Calculations on monoclinic SnTiO$_4$ [P2$_1$/c] with r2SCAN+rVV10 yield a ΔE$_f$ of -2.6 eV per atom.

Calculations on tetragonal stannous oxide with DFT-r2SCAN yield a ΔE$_f$ of -1.4 eV per atom. Measurements on it find a formation enthalpy of -286 kJ/mol (298 K).

With r2SCAN+rVV10, we obtain for orthorhombic manganese diselenide [Pnnm] a ΔE$_f$ of -0.6 eV per atom. In the lab, MnSe2 (Pa-3) shows a formation enthalpy of -180.5 kJ/mol, or -0.6236 eV/atom (single crystal, 298.15 K, recalculated from 630-760 K with estimated heat capacity, emf).

With DFT-r2SCAN, we obtain for orthorhombic Nb$_3$TiTe$_2$Se$_4$ [C222$_1$] a ΔE$_f$ of -1.0 eV per atom.

Calculations on rhombohedral ruthenium(VI) oxide [R$\bar{3}$c] with r2SCAN+rVV10 (remark: the magnetic order is undecided) yield a maximum on-site magnetic moment of 0.58 μ_B, a μ_0M_s of 0.00 T, an absolute value of the spin polarization at E$_F$ of 0.00 % and a FM stabilisation energy against the most favourable competing order of -2.7 meV per magnetic atom.

Calculations on triclinic Mo$_6$In$_5$Fe$_4$NaO$_{32}$ [P1] with r2SCAN+U (remark: the magnetic order is undecided) yield a maximum on-site magnetic moment of 3.84 μ_B, a μ_0M_s of 0.04 T, an absolute value of the spin polarization at E$_F$ of 6 % and a FM stabilisation energy against the most favourable competing order of -164 meV per magnetic atom.

With DFT-r2SCAN, we obtain for the (211) surface of cubic AlCo$_3$Zn$_2$S$_8$ [P$\bar{4}$3m] (no spin) (remark: perhaps lowered by a distortion) a surface energy σ of 1.1 J m-2.

Calculations on hexagonal HgP$_2$ [P6$_3$/mmc] with r2SCAN+rVV10 yield a density of 6.46 g/cm³, an energy relative to competing phases of 38 meV atom⁻¹ and a cohesive energy (E$_{coh}$) of 2.57 eV per atom.

Calculations on orthorhombic Cu$_2$Ca$_2$Te$_3$ [Pnma] with DFT-r2SCAN yield a density of 5.31 g/cm³, an energy relative to competing phases of 98 meV atom⁻¹ and a cohesive energy (E$_{coh}$) of 3.71 eV per atom.

With r2SCAN+rVV10, we obtain for AgAu5Se3 [P-1] a magnetic moment of 0.0 μ_B/atom.

Calculations on cubic nickel beryllide [P2$_1$3] with DFT-r2SCAN yield a magnetic moment of 0.0 μ_B/atom.

With r2SCAN+rVV10, we obtain for tetragonal Bi$_3$GdO$_6$ [P$\bar{4}$2m] (remark: the magnetic order is undecided) a magnetic moment of 0.0 μ_B/atom.

Calculations on FeZrF7 [Cmc21] with r2SCAN+U+rVV10 yield a maximum on-site magnetic moment of 4.09 μ_B, a μ_0M_s of 0.00 T and a FM stabilisation energy against the most favourable competing order of -51 meV per magnetic atom.

Calculations on hexagonal RhRu$_3$ [P6$_3$/mmc] with DFT-PBEsol yield a modulus of rigidity of 196 GPa and an elastic modulus of 491 GPa.

Calculations on monoclinic Cr$_4$La$_4$O$_{11}$ [P2/c] with r2SCAN+U yield a density of 6.67 g/cm³ and an energy relative to competing phases of 54 meV atom⁻¹.

With r2SCAN+rVV10, we obtain for NaCl-type yttrium monoarsenide a computed electronic band gap of 0.0 eV.